First-principles data

crystal & space group & case & method & remark & equilibrium activation energy Q for diffusion via W vacancies in the W-rich limit, measured from its lowest-energy site [eV] & equilibrium activation energy for diffusion by the W vacancy mechanism, relative to its most stable site (C-rich limit) [eV] \\
\hline
W2C & P-31m, #162 & Sc dissolved, rich limits set by the pure elements or spontaneous vacancies, ignoring other compounds & RPBE on r2SCAN geometries & the same calculation in r2SCAN missed its lab check & 4.44 & 4.39 \\